First-principles data

| Compound | Symmetry | Theory | Result | expt. |
|---|---|---|---|---|
| Am2Cl8Cs | No. 12 | r2SCAN+rVV10 | magnetization 0.44 T; Fermi-level spin polarization 100 % | - |
| O6UV2 | No. 162 | r2SCAN+U | magnetization 0.45 T | - |
| Ti4MnRh5 | P4/mmm | r²SCAN | magnetization 0.40 T; Fermi-level spin polarization -7 % | - |
| C2CuO6Sr | No. 2 | r2SCAN+U | magnetization 0.099 T | - |
| GaNb4Se4Te4 | No. 216 | r2SCAN+rVV10 | magnetization 0.035 T | - |
| Ca3Ga | No. 86 | r²SCAN | magnetization 0.085 T; Fermi-level spin polarization 80 % | - |
| TaVNi | Imma | r²SCAN | magnetization 0.23 T; Fermi-level spin polarization -7 % | - |
| La2Co3Si | R-3m | r²SCAN | magnetization 0.034 T; Fermi-level spin polarization 1 % | - |
| Fe4Rh | No. 12 | r²SCAN | magnetization 2.29 T; Fermi-level spin polarization -38 % | Fe0.8Rh0.2 (alloy): saturation moment per atom = 2.42 μB |
| Cu2F8GdTl | No. 97 | r2SCAN+U | magnetization 0.60 T | - |
| Sc6CSe2 | P21/c | r²SCAN | magnetization 0.043 T; Fermi-level spin polarization 5 % | - |
| Ca3Y | P4/nmm | r²SCAN | magnetization 0.037 T; Fermi-level spin polarization -23 % | - |